1. Au3InSn2 [P6/mmm]: r2SCAN-L volume 24.8 Å³ per atom
2. BaPtSi3 [I4mm], -4.5% biaxial strain in the (001) plane: PET-OMAD-S (machine-learned potential) (remark: without LO-TO splitting) highest zone-center phonon 359 cm⁻¹